compound & space group & system & theory & result \\
\hline
lanthanum gallium garnet (La₃Ga₅O₁₂) & Ia-3d & Ag substituting for La (Ag_La) & the study of a defect (r²SCAN, against HSE06's band edges) & E_form (mid-gap Fermi level, growth conditions favoring the defect) 2.10 eV; defect formation energy at mid-gap on the lowest-energy site under the most favorable growth conditions 2.10 eV \\
ordered Mg₀.₅Zn₀.₅SnAs₂ & I-4 & Ti substituting for Sn (Ti_Sn) & the study of a defect (r²SCAN+rVV10, against HSE06's band edges) & E_form (mid-gap Fermi level, growth conditions favoring the defect) 1.33 eV; defect formation energy at mid-gap on the lowest-energy site under the most favorable growth conditions 1.33 eV \\
O6 Sc3 Y1 & Ia-3 & Fe substituting for Sc (Fe_Sc) & the study of a defect (r²SCAN, against HSE06's band edges) & E_form (mid-gap Fermi level, growth conditions favoring the defect) 0.66 eV \\
dysprosium(III) oxide (Dy₂O₃) & P-3m1 & Ni at an interstitial site (Niᵢ) & the study of a defect (r²SCAN, against HSE06's band edges) & E_form (mid-gap Fermi level, growth conditions favoring the defect) 3.58 eV; interstitial formation energy at mid-gap (elemental reference) 3.58 eV \\
Ag1 Mo1 O6 P1 & P2₁/c & Ta substituting for Mo (Ta_Mo) & the study of a defect (r²SCAN, against HSE06's band edges, with one trapped carrier's self-interaction removed) & E_form (mid-gap Fermi level, growth conditions favoring the defect) 1.61 eV \\
magnesium boronitride (Mg₃BN₃) & P4/mmm & C at an interstitial site (Cᵢ) & the study of a defect (r²SCAN, against HSE06's band edges) & E_form (mid-gap Fermi level, growth conditions favoring the defect) 2.79 eV; interstitial formation energy at mid-gap (elemental reference) 2.79 eV \\
Ag2 Cd1 S1 Se3 Sn1 & Cm & Ag self-interstitial (Agᵢ) & the study of a defect (r²SCAN+rVV10, against HSE06's band edges) & E_form (mid-gap Fermi level, growth conditions favoring the defect) 0.67 eV; interstitial formation energy at mid-gap (elemental reference) 0.58 eV \\
Al2CO & R-3m & Be on Al's site & the study of a defect (r²SCAN, against HSE06's band edges) & E_form (mid-gap Fermi level, growth conditions favoring the defect) 0.65 eV \\
Ag1 Hg2 In1 S4 & Cm & Zn substituting for In (Zn_In) & the study of a defect (r²SCAN+rVV10, against HSE06's band edges) & E_form (mid-gap Fermi level, growth conditions favoring the defect) 0.46 eV \\
Cs2 In2 Sb3 & P2₁/c & Li at an interstitial site (Liᵢ) & the study of a defect (r²SCAN+rVV10, against HSE06's band edges) & E_form (mid-gap Fermi level, growth conditions favoring the defect) 0.37 eV; interstitial formation energy at mid-gap (elemental reference) -0.46 eV \\
As4 Hg1 In4 Se1 & R3m & H at an interstitial site (Hᵢ) & the study of a defect (r²SCAN+rVV10, against HSE06's band edges) & E_form (mid-gap Fermi level, growth conditions favoring the defect) 1.06 eV \\
galena (PbS) & Fm-3m & interstitial C & the study of a defect (r²SCAN+rVV10, against HSE06's band edges) & E_form (mid-gap Fermi level, growth conditions favoring the defect) 4.43 eV; interstitial formation energy at mid-gap (elemental reference) 4.43 eV \\
strontium gallate (SrGa₂O₄) & P2₁/c & Na substituting for Sr (Na_Sr) & the study of a defect (r²SCAN, against HSE06's band edges, with one trapped carrier's self-interaction removed) & E_form (mid-gap Fermi level, growth conditions favoring the defect) 0.85 eV \\
Bi1 Sb1 Te3 & R3m & H at an interstitial site (Hᵢ) & the study of a defect (r²SCAN+rVV10, against HSE06's band edges) & E_form (mid-gap Fermi level, growth conditions favoring the defect) 1.57 eV \\
ordered Mg₀.₅Hg₀.₅Te & R3m & Cu substituting for Hg (Cu_Hg) & the study of a defect (r²SCAN+rVV10, against HSE06's band edges) & E_form (mid-gap Fermi level, growth conditions favoring the defect) 0.41 eV; defect formation energy at mid-gap on the lowest-energy site under the most favorable growth conditions 0.41 eV \\
ordered Cd₀.₅Zn₀.₅Te & I-42d & Ge substituting for Te (Ge_Te) & the study of a defect (r²SCAN+rVV10, against HSE06's band edges) & E_form (mid-gap Fermi level, growth conditions favoring the defect) 1.77 eV \\
CdZn4Te5 & P3m1 & Cu on Zn's site & the study of a defect (r²SCAN+rVV10, against HSE06's band edges, with one trapped carrier's self-interaction removed) & E_form (mid-gap Fermi level, growth conditions favoring the defect) -0.28 eV \\
Cu2ZnSnS4 & I-42m & interstitial Li & the study of a defect (r²SCAN, against HSE06's band edges) & E_form (mid-gap Fermi level, growth conditions favoring the defect) 0.93 eV; interstitial formation energy at mid-gap (elemental reference) -0.98 eV \\
Bi3Al5O12 & Ia-3d & Sn on Bi's site & the study of a defect (r²SCAN, against HSE06's band edges) & E_form (mid-gap Fermi level, growth conditions favoring the defect) 1.83 eV; defect formation energy at mid-gap on the lowest-energy site under the most favorable growth conditions 1.83 eV \\
orthorhombic diarsenic pentoxide & - & F substituting for O (F_O) & the study of a defect (r²SCAN, against HSE06's band edges, with one trapped carrier's self-interaction removed) & E_form (mid-gap Fermi level, growth conditions favoring the defect) -0.17 eV \\
Ag3 Cu3 P2 S8 & P1 & Co at an interstitial site (Coᵢ) & the study of a defect (r²SCAN, against HSE06's band edges) & E_form (mid-gap Fermi level, growth conditions favoring the defect) 2.19 eV; interstitial formation energy at mid-gap (elemental reference) 1.26 eV \\
As2 S1 Se2 & C2/m & Li at an interstitial site (Liᵢ) & the study of a defect (r²SCAN+rVV10, against HSE06's band edges) & E_form (mid-gap Fermi level, growth conditions favoring the defect) 0.49 eV; interstitial formation energy at mid-gap (elemental reference) -1.77 eV \\
Ag3Sn2Ge3P6 & I-43m & interstitial H & the study of a defect (r²SCAN, against HSE06's band edges) & E_form (mid-gap Fermi level, growth conditions favoring the defect) 1.64 eV \\
ordered In₀.₈₇₅Al₀.₁₂₅Sb & F-43m & Sn substituting for Sb (Sn_Sb) & the study of a defect (r²SCAN+rVV10, against HSE06's band edges) & E_form (mid-gap Fermi level, growth conditions favoring the defect) 0.39 eV; defect formation energy at mid-gap on the lowest-energy site under the most favorable growth conditions 0.39 eV \\